DFT results

According to HISS, C28H16S2 (P21/c) (at 4.5 GPa) has a computed E_gap of 2.29 eV.